Computed values

compound; space group; theory; result
Y₂Mg; I4/mmm; PET-OMat-S (machine-learned potential); mean atomic volume 29.1 Å³/atom
C₁₆H₂₂Br₆F₂N₂Si; P1̄; LDA; static dielectric constant κ 4.8